Calculated properties

When Ag3Al2O4 (space group P-3m1, no. 164) is calculated with r2SCAN, the density is 6.96 g/cc, the cohesive energy (E_coh) is 4.94 eV/atom and the density of states at the Fermi level is 0.132 per eV per atom. When K7NdIrTa7O24 (space group P1) is calculated with r2SCANh, the density is 7.45 g/cc. When PrTh3Al8 (space group Pmmn, no. 59) is calculated with r2SCAN, the density is 6.17 g/cc, the energy above the lowest-energy combination of other phases is 26 meV atom⁻¹ and the density of states at the Fermi level is 0.26 per eV per atom. When La24V7BO48 (space group Pm, no. 6) is calculated with r2SCAN+U, the density is 5.85 g/cc and the energy above the lowest-energy combination of other phases is 75 meV atom⁻¹. When β-NaFeO2-type CdGeN2 is calculated with r2SCAN, the density is 6.72 g/cc, the energy above the lowest-energy combination of other phases is -10 meV atom⁻¹ and the cohesive energy (E_coh) is 3.72 eV/atom. When LaHf2Ir2 (space group I4/mmm, no. 139) is calculated with r2SCAN, the density is 13.04 g/cc, the energy above the lowest-energy combination of other phases is -15 meV atom⁻¹, the cohesive energy (E_coh) is 7.08 eV/atom and the density of states at the Fermi level is 0.84 per eV per atom. We ran r2SCAN+rVV10 on LiRa2PO2N2 (space group Cmc21, no. 36) and found that its density is 7.32 g/cc, its energy above the lowest-energy combination of other phases is 0 meV atom⁻¹ and its cohesive energy (E_coh) is 4.85 eV/atom. When ScTa3N6 (space group P1, no. 1) is calculated with r2SCAN, the density is 8.51 g/cc, the energy above the lowest-energy combination of other phases is 87 meV atom⁻¹ and the cohesive energy (E_coh) is 7.00 eV/atom. When Sb2TeSe2 (space group Pnma) is calculated with r2SCAN+rVV10, the density is 5.99 g/cc, the energy above the lowest-energy combination of other phases is 23 meV atom⁻¹ and the cohesive energy (E_coh) is 2.92 eV/atom. We ran r2SCAN+rVV10 on Cs2Ca6Au2PbSb3 (space group I4mm, no. 107) and found that its density is 5.31 g/cc, its energy above the lowest-energy combination of other phases is 47 meV atom⁻¹, its cohesive energy (E_coh) is 3.34 eV/atom and its density of states at the Fermi level is 0.08 per eV per atom. We ran r2SCAN on Mg6Hf13N19 (space group R-3, no. 148) and found that its density is 10.57 g/cc, its energy above the lowest-energy combination of other phases is 37 meV atom⁻¹, its cohesive energy (E_coh) is 6.59 eV/atom and its density of states at the Fermi level is 0.17 per eV per atom. When Dy3RuGa3 (space group C2/m, no. 12) is calculated with r2SCAN, the density is 8.73 g/cc, the energy above the lowest-energy combination of other phases is 15 meV atom⁻¹ and the density of states at the Fermi level is 0.68 per eV per atom. When Ti2V4C5 (space group C2/m, no. 12) is calculated with r2SCAN, the density is 5.35 g/cc, the energy above the lowest-energy combination of other phases is 3 meV atom⁻¹, the cohesive energy (E_coh) is 6.78 eV/atom and the density of states at the Fermi level is 0.36 per eV per atom. When CsRbSe2 (space group P-62m, no. 189) is calculated with r2SCAN+rVV10, the density is 3.79 g/cc, the energy above the lowest-energy combination of other phases is 22 meV atom⁻¹ and the cohesive energy (E_coh) is 2.87 eV/atom. When Os2GaAl3 (space group Amm2) is calculated with r2SCAN, the density is 10.62 g/cc, the energy above the lowest-energy combination of other phases is 17 meV atom⁻¹ and the cohesive energy (E_coh) is 5.50 eV/atom. When Li4Mg3Zn9In4S20 (space group P1, no. 1) is calculated with r2SCAN+rVV10, the density is 3.54 g/cc, the energy above the lowest-energy combination of other phases is 35 meV atom⁻¹ and the cohesive energy (E_coh) is 3.59 eV/atom. We ran r2SCAN on Ni3In2Se (space group R-3m, no. 166) and found that its density is 7.16 g/cc, its energy above the lowest-energy combination of other phases is 175 meV atom⁻¹, its cohesive energy (E_coh) is 3.67 eV/atom and its density of states at the Fermi level is 0.84 per eV per atom. When Mg8Bi7 (space group P-3m1) is calculated with r2SCAN+rVV10, the density is 6.36 g/cc, the energy above the lowest-energy combination of other phases is 69 meV atom⁻¹, the cohesive energy (E_coh) is 2.36 eV/atom and the density of states at the Fermi level is 0.40 per eV per atom. We ran r2SCAN on Mg4Hg2O3 (space group P-3m1) and found that its density is 7.72 g/cc, its cohesive energy (E_coh) is 3.71 eV/atom and its density of states at the Fermi level is 0.132 per eV per atom. We ran r2SCAN on wurtzite BeO (space group P63mc) and found that its density is 3.02 g/cc, its energy above the lowest-energy combination of other phases is -2959 meV atom⁻¹ and its cohesive energy (E_coh) is 6.28 eV/atom. Experiment gives BeO (P63mc) a density of 3.01 g/cm³ (wurtzite, X-ray density) and a cohesive energy of 1172 kJ/mol (heats of formation). When U4N7 (space group Fd-3m, no. 227) is calculated with r2SCAN+rVV10, the density is 11.76 g/cc and the cohesive energy (E_coh) is 6.88 eV/atom. When CsTi6Mo3C6O6 (space group P-62m, no. 189) is calculated with r2SCAN, the density is 5.06 g/cc, the energy above the lowest-energy combination of other phases is 24 meV atom⁻¹, the cohesive energy (E_coh) is 6.67 eV/atom and the density of states at the Fermi level is 0.30 per eV per atom. When Ba5BiO7 (space group C2/m, no. 12) is calculated with r2SCAN+rVV10, the density is 6.29 g/cc, the energy above the lowest-energy combination of other phases is 45 meV atom⁻¹ and the cohesive energy (E_coh) is 5.09 eV/atom. When Li2Al3AsS4 (space group P1, no. 1) is calculated with r2SCAN, the density is 2.43 g/cc and the cohesive energy (E_coh) is 4.12 eV/atom. When WSi2P4 (space group P63/mmc, no. 194) is calculated with r2SCAN+rVV10, the density is 4.63 g/cc, the energy above the lowest-energy combination of other phases is -18 meV atom⁻¹ and the cohesive energy (E_coh) is 4.90 eV/atom. We ran r2SCAN on LiSn4S8 (space group F-43m, no. 216) and found that its density is 4.14 g/cc, its energy above the lowest-energy combination of other phases is 20 meV atom⁻¹, its cohesive energy (E_coh) is 3.54 eV/atom and its density of states at the Fermi level is 0.22 per eV per atom. When RhHfTe (space group P4/nmm, no. 129) is calculated with r2SCAN, the density is 10.62 g/cc, the energy above the lowest-energy combination of other phases is 248 meV atom⁻¹, the cohesive energy (E_coh) is 5.38 eV/atom and the density of states at the Fermi level is 0.34 per eV per atom. We ran r2SCAN on BaTi6O12 (space group R-3, no. 148) and found that its density is 4.60 g/cc, its energy above the lowest-energy combination of other phases is 35 meV atom⁻¹, its cohesive energy (E_coh) is 6.69 eV/atom and its density of states at the Fermi level is 0.30 per eV per atom. When Cs3K3Ba4Ta2O12 (space group C2/m, no. 12) is calculated with r2SCAN+rVV10, the density is 5.96 g/cc, the energy above the lowest-energy combination of other phases is 19 meV atom⁻¹ and the cohesive energy (E_coh) is 5.29 eV/atom. When Ir3Pt19Cu2Si12 (space group P-42m, no. 111) is calculated with r2SCAN, the density is 14.43 g/cc, the energy above the lowest-energy combination of other phases is 20 meV atom⁻¹, the cohesive energy (E_coh) is 6.08 eV/atom and the density of states at the Fermi level is 0.24 per eV per atom. We ran r2SCAN+U on YFe2O5 (space group P-1) and found that its density is 5.00 g/cc and its energy above the lowest-energy combination of other phases is 105 meV atom⁻¹. When LiMn3Sb2 (space group P4/nmm, no. 129) is calculated with r2SCAN, the density is 5.81 g/cc, the energy above the lowest-energy combination of other phases is 41 meV atom⁻¹, the cohesive energy (E_coh) is 3.03 eV/atom and the density of states at the Fermi level is 0.42 per eV per atom.